First-principles data

Crystal	Space group	Functional	Volume [Å³/atom]
IrNiCuAl3	P4mm	optB88-vdW	13.1